First-principles data

r2SCAN+D3(BJ) run on MoAl4 (Cm), Pt substituting for Al (site 4 of 7), 1 in 24 finished: N(E) within ~0.4 eV of E_F = 0.376 states/eV per atom
HISS run on triclinic MgAuSe2O6 (P-1, triclinic) finished: N(E) within ~0.4 eV of E_F = 0.177 states/eV per atom
vdW-DF run on tetragonal Mg3ZrIr4 (P4/mmm, tetragonal) finished: N(E) within ~0.4 eV of E_F = 0.395 states/eV per atom
PBEsol run on AuSnSb2 (I-42d), In substituting for Sn, 1 in 8 finished: N(E) within ~0.4 eV of E_F = 0.454 states/eV per atom
HSE06 run on cubic Ti4Cu3O12 (Im-3, cubic) finished: N(E) within ~0.4 eV of E_F = 0.268 states/eV per atom
OFR2 run on Ti6NbBi (Amm2), neutral He interstitial, 32-atom cell finished: N(E) within ~0.4 eV of E_F = 1.173 states/eV per atom
GFN1-xTB (tight binding) run on W3ReSe8 (Pmm2), Nb substituting for W (site 3 of 3), 1 in 6 finished: N(E) within ~0.4 eV of E_F = 0.324 states/eV per atom
HSE06 run on Ba2Zn (I4/mmm) finished: N(E) within ~0.4 eV of E_F = 0.852 states/eV per atom
MS2 run on hexagonal W4C3Si (P63/mmc, hexagonal) finished: N(E) within ~0.4 eV of E_F = 0.576 states/eV per atom
HSE06 run on triclinic Sn3Ge3Si8 (P1, triclinic), neutral antisite germanium on the silicon sublattice (GeSi) (site 2 of 8), 42-atom simulation cell finished: N(E) within ~0.4 eV of E_F = 0.017 states/eV per atom
r2SCAN run on cubic VMnFeCo (F-43m, cubic), neutral iron vacancy defect (Va(Fe)), 32-atom simulation cell (remark: doubtful) finished: N(E) within ~0.4 eV of E_F = 0.477 states/eV per atom, spin polarization ratio near the Fermi energy = -6.26 %, net spin magnetisation per cell = 34.54 μB, max. atomic spin moment m_s = 3.127 μB
r2SCAN run on cubic Ba2ZrCrO6 (Fm-3m, cubic) finished: N(E) within ~0.4 eV of E_F = 0.325 states/eV per atom, spin polarization ratio near the Fermi energy = 99.90 %, max. atomic spin moment m_s = 1.886 μB
HISS run on MgMnIn4S8 (R3m), Hg substituting for In (4-fold site), 1 in 8 (remark: not the ground state) finished: N(E) within ~0.4 eV of E_F = 0.088 states/eV per atom, spin polarization ratio near the Fermi energy = 99.92 %, net spin magnetisation per cell = 9 μB, max. atomic spin moment m_s = 4.599 μB
r2SCAN run on tetragonal Ru5CoAl6 (P4/mmm, tetragonal), neutral ruthenium vacancy defect (VRu) (site 1 of 3), 24-atom simulation cell finished: N(E) within ~0.4 eV of E_F = 0.665 states/eV per atom
PBEsol run on hexagonal Ba2Sr3InGa5 (P-6m2, hexagonal) finished: N(E) within ~0.4 eV of E_F = 0.608 states/eV per atom
HSE06 run on triclinic FePt3Cu4 (P-1, triclinic) finished: N(E) within ~0.4 eV of E_F = 0.273 states/eV per atom, spin polarization ratio near the Fermi energy = -12.34 %, max. atomic spin moment m_s = 3.377 μB
r2SCAN run on trigonal BaScIrO6 (P312, trigonal) finished: N(E) within ~0.4 eV of E_F = 0.385 states/eV per atom, spin polarization ratio near the Fermi energy = 91.52 %, max. atomic spin moment m_s = 0.908 μB
HSEsol run on monoclinic CrTiTaC3 (Cm, monoclinic), neutral tantalum vacancy defect (VTa) (site 2 of 2), 24-atom simulation cell finished: N(E) within ~0.4 eV of E_F = 0.233 states/eV per atom, spin polarization ratio near the Fermi energy = -14.40 %, net spin magnetisation per cell = 0.127 μB, max. atomic spin moment m_s = 1.756 μB
LDA run on rhombohedral Zr2ZnGa3 (R-3m, rhombohedral) finished: N(E) within ~0.4 eV of E_F = 0.470 states/eV per atom
PBEsol run on orthorhombic Ba6ZnHg2In3 (Immm, orthorhombic) finished: N(E) within ~0.4 eV of E_F = 0.716 states/eV per atom, shear modulus (VRH average) = 16.20 GPa, Young's modulus (Voigt–Reuss–Hill average) = 40.41 GPa, highest Gamma-point phonon wavenumber of the calculated cell = 95.78 cm^-1, excess enthalpy over a mechanical mixture of Fm-3m Ba2ZnIn and Fm-3m Ba2HgIn = 0.069 meV per atom, polycrystalline Poisson's ratio ν (Hill average) = 0.247
PBEsol run on monoclinic ordered Ge1.5Si1.5C2 (C2, monoclinic), substitutional antimony on the silicon site (SbSi) (site 3 of 3), substituted fraction x = 1/15 finished: N(E) within ~0.4 eV of E_F = 0.133 states/eV per atom
r2SCAN run on orthorhombic LaIr2GeP (Cmme, orthorhombic), substitutional lead on the germanium site (PbGe), substituted fraction x = 1/6 finished: N(E) within ~0.4 eV of E_F = 0.504 states/eV per atom
HLE17 run on hexagonal ditantalum nitride (P-31m, trigonal), substitutional silver on the tantalum site (AgTa), substituted fraction x = 1/18 finished: N(E) within ~0.4 eV of E_F = 0.393 states/eV per atom
HSE06 run on tetragonal HfZr2Ti2N5 (I4mm, tetragonal) finished: N(E) within ~0.4 eV of E_F = 0.338 states/eV per atom